Simulation summary

1. Sn3SiO8 (space group R-3), Vac_{O}^0 center (next to 3 Sn), 24-site supercell: HSE06@PBE theoretical widest gap near the Fermi level 1.998 eV, theoretical gap between filled and empty levels 1.998 eV
2. MgZnSn2O6 (space group R3): HSE06@PBE theoretical widest gap near the Fermi level 3.493 eV, theoretical gap between filled and empty levels 3.493 eV
3. Sn2PtS5Se (space group P3m1), Cr_{Pt} center, 1 out of 4: rev-vdW-DF2 (remark: doubtful: the moment doesn't fit the electron count, so bands are partly filled on this k-mesh) theoretical widest gap near the Fermi level 0.205 eV, theoretical gap between filled and empty levels 0.000 eV
4. zinc-blende AlP: PBE+D3(BJ) theoretical widest gap near the Fermi level 1.554 eV, theoretical gap between filled and empty levels 1.554 eV [measured: band gap 2.5 eV (300 K)]